Computed values

In7Pt4Rh2Sn (space group Pm), uniaxial [100] strain of +1.6%, laterally clamped by HSE12 → calculated electronic band gap 0.00 eV
BaS4Se2Ta2 (space group Cm), at a pressure of 1 GPa by hybrid DFT (HSE06) → calculated electronic band gap 1.71 eV
C28H30O2S2 (space group P-1), at 2 GPa by DD-r²SCANH → calculated electronic band gap 2.22 eV
Cl8SnSr2 (space group C2/m) by DD-r²SCANH → calculated electronic band gap 4.86 eV
TaPtCoZn (space group F-43m) by DFT (r2SCAN) (remark: not the ground state) → calculated electronic band gap 0.00 eV
Ag2GeNiSe4 (space group I-4), alternating spin-up and spin-down (110) planes by HISS (remark: doubtful) → calculated electronic band gap 1.64 eV
MgCu5S5Se (space group P3m1), +1.5% biaxial strain in the (0001) plane by HSE03 → calculated electronic band gap 0.00 eV
Ir4W (space group I4/m) by vdW-DF-C09 → calculated electronic band gap 0.00 eV
HfMn2As2 (space group I4/mmm), -0.5% biaxial strain in the (110) plane by PBEsol+DMFT → calculated electronic band gap 0.00 eV
O4Sr3Zn (space group Amm2) by evGW0@r²SCAN → calculated electronic band gap 3.43 eV
AlV2 (space group I4/mmm), with the lattice vectors of Nb2Al by rSCAN → calculated electronic band gap 0.00 eV
Pb4Se5Sn2Te (space group P3m1) by optB88-vdW → calculated electronic band gap 0.38 eV
Al4CoNi2Pt (space group P4mm) by HSE03 → calculated electronic band gap 0.00 eV
YGe3 (space group I4/mmm), on the lattice of YSi3 by DFT (r2SCAN) → calculated electronic band gap 0.00 eV
AsCd2PRb2 (space group P3m1) by hybrid DFT (HSE06) → calculated electronic band gap 0.33 eV
Rb4ZrTiP4 (space group I222) by hybrid DFT (HSE06) → calculated electronic band gap 1.21 eV